DFT results

(0001) face of AlN with three quarters of its outermost aluminum atoms bound to NH2 and the remainder to NH3, F atom (bonded to B; accepting 2 H bonds from N; one of 3 alike) of intact adsorbed BF3, at a coverage of 1.00/nm²
functional: HSE06 ΔSCF on r²SCAN+rVV10 geometries
remark: not checked against measurements; the slab has an unscreened polarization field
F 1s binding energy shift relative to F bonded to B in gas-phase BF3: -5.05 eV

monoclinic ZrO2 (No. 14), F_O-V_O pair, charge +1, on the O site with 4 Zr at 2.15 to 2.27 Å and the O site with 3 Zr at 2.05 to 2.16 Å, atom: F with 3 Zr at 2.17 to 2.30 Å and 6 O at 2.50 to 2.80 Å, part of the defect
functional: r²SCAN ΔSCF
remark: such values missed their lab check, which had only other elements
F 1s binding energy minus that of fluorine substituting for oxygen in charge state +1: -0.09 eV
F 1s initial-state CLS vs. F_O (q = +1): -0.03 eV
core-hole screening contribution to the F 1s binding-energy shift with respect to substitutional F_O with charge +1: -0.06 eV

Si(111) with CH3 chemisorbed on all top-layer Si atoms, one per atom, F atom (in BF2; bonded to B; one of 2 alike) of reacted BF3 (split into CH3BF2 (with CH3 from the slab, with no bond to the surface) and F (on Si)), at a coverage of 0.87/nm²
functional: r²SCAN ΔSCF on r²SCAN+rVV10 geometries
remark: not checked against measurements; other products may be lower
F 1s binding energy shift relative to F bonded to B in gas-phase BF3: -2.99 eV
F 1s BE shift, initial-state part (reference: F bonded to B in gas-phase BF3): -1.17 eV
final-state contribution to the F 1s core-level shift relative to F bonded to B in gas-phase BF3: -1.82 eV

α-cristobalite SiO2 (101) with silanol number αOH = 4.9 nm⁻² (single silanols), F atom (bonded to Nb; accepting an H bond from O; one of 4 alike) of intact adsorbed NbF5, at a coverage of 0.61/nm²
functional: r²SCAN ΔSCF on r²SCAN+rVV10 geometries
remark: not checked against measurements
F 1s binding energy shift vs. Nb-bonded F in gaseous NbF5 (F–Nb bond length 1.87 Å): -0.96 eV
initial-state part of the F 1s shift (relative to F bonded to Nb in gaseous NbF5, 1.87 Å from its heavy neighbour): -0.15 eV
final-state (screening) part of the F 1s shift (relative to F bonded to Nb in gaseous NbF5, 1.87 Å from its heavy neighbour): -0.81 eV

bare CoSi2(111), ending in a Si-Co-Si trilayer, F atom (bonded to C; F-C 1.34 Å; one of 2 alike) of intact adsorbed hexafluorobutadiene, coverage 0.91 per nm²
functional: r²SCAN ΔSCF on r²SCAN+rVV10 geometries
remark: not checked against measurements; at best metastable, as a reacted form is lower
F 1s binding energy shift relative to F bonded to C in gas-phase C4F6 (1.35 Å from its heavy neighbor), with the adsorbate-free surface's work function added: -2.00 eV
initial-state part of the F 1s shift (relative to F bonded to C in gaseous C4F6, 1.35 Å from its heavy neighbour, after adding the adsorbate-free surface's work function): 0.15 eV
final-state (screening) part of the F 1s shift (relative to F bonded to C in gaseous C4F6, 1.35 Å from its heavy neighbour, after adding the adsorbate-free surface's work function): -2.15 eV

wurtzite GaN, P_N-F_i pair, charge -1, atom: F with 3 Ga at 1.95 to 2.13 Å, 5 N at 2.34 to 2.47 Å and 1 P at 2.37 Å, part of the defect
functional: r²SCAN ΔSCF
remark: such values missed their lab check, which had only other elements
F 1s binding energy minus that of fluorine substituting for nitrogen in charge state +2: -3.76 eV
F 1s initial-state CLS vs. F_N (q = +2): -4.24 eV
core-hole screening contribution to the F 1s binding-energy shift with respect to substitutional F_N with charge +2: 0.48 eV

β-Si3N4 (0001) with surface densities of 6.0 nm⁻² for NH2 and 6.0 nm⁻² for NH, F atom (bonded to N of the surface) of reacted ClF3 (split into ClF2 (with no bond to the surface) and F (on N)), at a coverage of 0.67/nm²
functional: PBEsol ΔSCF on r²SCAN+rVV10 geometries
remark: not checked against measurements; other products may be lower; less sure, as electrons probably drifted into a level that the hole pulls down
core-level shift (CLS) of F 1s with respect to the mean over the distinct F atoms bound to Cl in the free ClF3 molecule: -2.57 eV

bare a-InGaZnO4 surface, F atom (in a molecule with no bond to the surface; bonded to Cl; 0.4 Å above the adsorbate-free surface's top heavy atom) of intact adsorbed ClF3, at a coverage of 0.86/nm²
functional: r²SCAN ΔSCF on r²SCAN+rVV10 geometries
remark: not checked against measurements; one small patch, and a learned potential made the glass; partly dissociated, with a bond stretched by over 18%; at best metastable, as a reacted form is lower; less sure, as electrons probably drifted into a level that the hole pulls down
F 1s binding energy shift vs. Cl-bonded F in gaseous ClF3 (F–Cl bond length 1.71 Å): -0.92 eV
final-state (screening) part of the F 1s shift (relative to F bonded to Cl in gaseous ClF3, 1.71 Å from its heavy neighbour): -2.10 eV

clean W(110) surface, F atom (bonded to 2 W of the surface) of the adsorbed product of the step WF6 → WF5* + F*, at a coverage of 0.88/nm²
functional: RPBE ΔSCF on r²SCAN+rVV10 geometries
remark: not checked against measurements; the product may have lower forms
ΔBE(F 1s) vs. F bonded to W in WF6(g) (adsorbate-free surface work function Φ added): -4.11 eV

cubic Y2O3 (No. 206), F_O-V_O pair, charge +1, atom: F with 4 Y at 2.35 to 2.41 Å and 4 O at 2.83 to 2.89 Å, part of the defect
functional: PBEsol ΔSCF on r²SCAN geometries
remark: such values missed their lab check, which had only other elements
F 1s binding energy minus that of fluorine substituting for oxygen in charge state +1: -0.25 eV

bare Ir(111), F atom (bonded to C; one of 3 alike) of intact adsorbed CF3COOH, coverage 0.98 per nm²
functional: r²SCAN ΔSCF on r²SCAN+rVV10 geometries
remark: not checked against measurements
ΔBE(F 1s) vs. F bonded to C in CF3COOH(g) (adsorbate-free surface work function Φ added): -2.13 eV
initial-state contribution to the fluorine 1s chemical shift from fluorine bonded to carbon in CF3COOH vapour, corrected by adding the adsorbate-free substrate's work function: -0.13 eV
F 1s BE shift due to final-state effects, referenced to F bound to C in CF3COOH vapor (WF of the adsorbate-free surface added to the BE): -2.00 eV

monoclinic HfO2 (P21/c), F on O's site next to F on O's site, charge -2, on the O site with 3 Hf at 2.04 to 2.14 Å, atom: F with 4 Hf at 2.25 to 2.67 Å, 1 F at 2.29 Å and 5 O at 2.49 to 2.71 Å, part of the defect
functional: HSE06 ΔSCF on r²SCAN geometries
remark: such values missed their lab check, which had only other elements
F 1s binding energy minus that of fluorine substituting for oxygen in charge state +1: -1.79 eV